* SiCl4* → SiCl3* + Cl* over Si-terminated NiSi2(111) in the presence of 3.5 CH3 per nm², 1.15 nm² cell: r2SCAN+rVV10//rev-vdW-DF2 (remark: not checked against measurements) surface reaction energy ΔE, each adsorbate in its own cell -0.86 eV
* CH(ads) → C(ads) + H(ads) on Ir(111) covered with 9.7 O atoms nm⁻², 1.03 nm² cell: RPBE//rev-vdW-DF2 (remark: not checked against measurements; the layer rearranges into a higher form than its reference, and a lower one may exist; the search may have missed a lower arrangement of the layer) surface reaction energy ΔE, each adsorbate in its own cell 1.66 eV
* elementary reaction SiH3SiH2SiH2* → SiH2SiH2* + SiH3* on the Sc–Si termination of ScSi(010) (indices for a cell with c < a < b): RPBE//rev-vdW-DF2 (remark: not checked against measurements; an adsorbate has partly split) surface reaction energy ΔE, each adsorbate in its own cell -0.80 eV
* α-cristobalite SiO2(101) surface with 4.9 single silanols/nm², etch step (*O)SiF3 + HF(g) + NH3(g) → *OH + NH3(g) + SiF4(g) (HF breaking the last Si-O back bond, with NH3 as the proton's relay), 1.63 nm² cell: HSE06-D3(BJ)//r2SCAN+rVV10 with a ωB97M-V cluster correction (remark: not checked against measurements) energy of the separated products relative to the separated reactants 0.10 eV, adsorbed product complex energy with respect to the isolated reactants -0.99 eV, ΔE_des for removal of both gas-phase products 1.09 eV
* Br-transfer step from adsorbed BBr2 to the W(110) surface, BBr2* → BBr* + Br*: r2SCAN+rVV10//rev-vdW-DF2 (remark: not checked against measurements) surface reaction energy ΔE, each adsorbate in its own cell -1.28 eV
* the reaction Al(Me-amd)(C2H5)* → Al(Me-amd)* + C2H5* on Al-terminated Ni2Al3(10-11), Me-amd: N,N'-dimethylacetamidinate: r2SCAN+rVV10//rev-vdW-DF2 (remark: this method puts whole depositions too far uphill) surface reaction energy ΔE, each adsorbate in its own cell 0.15 eV
* CH3CH2CH2(ads) → CH3CH2CH(ads) + H(ads) on Al/Cu-terminated η2-CuAl(001) in the b < c < a axis setting: r2SCAN+rVV10//rev-vdW-DF2 (remark: not checked against measurements) surface reaction energy ΔE, each adsorbate in its own cell 0.71 eV
* the reaction HCHO* → CH2* + O* on Ru(0001) precovered with 0.6 cymene per nm², 1.59 nm² cell, cymene: p-cymene: rev-vdW-DF2 (remark: not checked against measurements) surface reaction energy ΔE, each adsorbate in its own cell -1.11 eV
* Ge(111):H (1 H per top Ge), etch step (*Ge)GeH2Cl → *GeCl + GeH2(g) (GeH2 leaving), 1.25 nm² cell: RPBE//r2SCAN+rVV10 (remark: r2SCAN+rVV10 missed its lab check on desorption) reaction energy to separated products 1.64 eV
* surface step CH3C* + O* → CH2C* + OH* on the (100) face of rhodium: RPBE//rev-vdW-DF2 (remark: not checked against measurements) surface reaction energy ΔE, each adsorbate in its own cell 0.13 eV
* the reaction HCl* → Cl* + H* on Si-terminated IrSi(011) (axes b < a < c) precovered with 10.2 P per nm², 1.57 nm² cell: RPBE//rev-vdW-DF2 (remark: not checked against measurements; the surface itself rearranges; the layer rearranges into a higher form than its reference, and a lower one may exist; an adsorbed state may be short-lived) surface reaction energy ΔE, each adsorbate in its own cell -0.04 eV
* HfSi(210) surface reaction SiH2I* → SiH2* + I* (Si-terminated slab, cell edges b < c < a): RPBE//rev-vdW-DF2 (remark: not checked against measurements) surface reaction energy ΔE, each adsorbate in its own cell -0.30 eV
* Al(iPr-amd)(C2H5)2* → Al(C2H5)2* + iPr-amd* on NiAl(100) (Al-terminated), iPr-amd: N,N'-diisopropylacetamidinate: optB88-vdW//rev-vdW-DF2 (remark: this method puts whole depositions too far uphill; a bond is so stretched that an adsorbate may be little more than its pieces) surface reaction energy ΔE, each adsorbate in its own cell -0.58 eV
* vitreous As2Se3, reaction As-Se + NH3 → As-NH2 + H-Se of one molecule with one As-Se bond, at one 2.43 Å bond picked for a low transition state and for a low product, with the attacked As bonded to 3 Se, and the leaving Se to 2 As at an angle of 91° to the bond: r2SCAN+rVV10 (remark: this method missed its lab check on reaction energies; a learned potential made the glass) ΔE_rxn (vs. free molecule + empty glass, negative = favourable) 0.40 eV
* the reaction Cu(P(CH3)3)(acac)* + H* → Cu(P(CH3)3)* + Hacac* on Al/Cu-terminated θ-CuAl2(101), Hacac: acetylacetone (enol), acac: acetylacetonate: optB88-vdW//rev-vdW-DF2 (remark: this method puts whole depositions too far uphill) surface reaction energy ΔE, each adsorbate in its own cell -0.08 eV
* bare TiN(111) with Ti as the outermost layer, etch step SF6(g) → 6 F (each on 3 Ti) + S (on 3 Ti) (SF6 breaking its S-F bond), 0.93 nm² cell: rev-vdW-DF2//r2SCAN+rVV10 (remark: not checked against measurements; r2SCAN+rVV10's magnetism here may be an artefact) reaction energy with the separated reactants as the zero of energy -24.07 eV
* reaction H2* → 2 H* on Al-terminated RuAl(100) precovered with 7.4 CH3 per nm², 1.07 nm² cell: optB88-vdW//rev-vdW-DF2 (remark: not checked against measurements; a stray imaginary mode, so a lower structure may lie near) surface reaction energy ΔE, each adsorbate in its own cell -0.58 eV
* reaction AlH(N(CH3)3)* → AlH* + N(CH3)3* on Al-terminated D023-ZrAl3(110): RPBE//rev-vdW-DF2 (remark: this method puts whole depositions too far uphill) surface reaction energy ΔE, each adsorbate in its own cell -0.06 eV
* amorphous GeS2, reaction Ge-S + H2S → Ge-SH + H-S of one molecule with one Ge-S bond, at one 2.15 Å bond picked for a low transition state, with the attacked Ge bonded to 3 S, and the leaving S to 2 Ge at an angle of 105° to the bond: r2SCAN+rVV10 (remark: this method missed its lab check on reaction energies; a learned potential made the glass; the attacked bond doesn't fully break) ΔE_rxn (vs. free molecule + empty glass, negative = favourable) -0.93 eV
* H-transfer step from adsorbed CH3C(CH)O to the Pt(111) surface, CH3C(CH)O* → CH3C(C)O* + H*: optB88-vdW//rev-vdW-DF2 (remark: not checked against measurements) surface reaction energy ΔE, each adsorbate in its own cell -0.07 eV
* fluorinated α-Al2O3(0001), with 15.3 F per nm², ligand transfer F* + Ga(NMe2)3 → NMe2* + GaF(NMe2)2, which hands NMe2 to a top Al atom (originally bonded to 3 O and 3 F), 1.37 nm² cell: HSE06-D3(BJ)//r2SCAN+rVV10 (remark: not checked against measurements; a surface atom is also pulled from its site; the product has a lower form) net reaction energy including product desorption, relative to the separated reactants 2.68 eV
* (111)-oriented β-PbF2 surface, ligand transfer F* + Si(CH3)4 → CH3* + SiF(CH3)3, which hands CH3 to a top Pb atom (originally bonded to 7 F), 1.35 nm² cell: ωB97M-V//r2SCAN+rVV10 (remark: not checked against measurements; a surface atom is also pulled from its site; may include a rearrangement of the surface) net reaction energy including product desorption, relative to the separated reactants 0.80 eV, final-state energy before desorption, relative to the separated reactants 0.24 eV, E_des(product) 0.56 eV
* clean Si(001) 2×1, reaction Bi (second layer) + Si (top layer) → Bi (top layer) + Si (second layer) (direct exchange between the top two layers; the two bonded atoms swap places directly, with no adatom or vacancy to help), 2.36 nm² cell: r2SCAN+rVV10 (remark: not checked against measurements) reaction energy -1.61 eV
* the reaction Mo(NH3)Cp2* → Mo(NH2)Cp2* + H* on Mo/N-terminated β-Mo2N(001): rev-vdW-DF2 (remark: this method puts whole depositions too far uphill; an adsorbate's ring lies on the surface, and has nearly left its metal) surface reaction energy ΔE, each adsorbate in its own cell -0.73 eV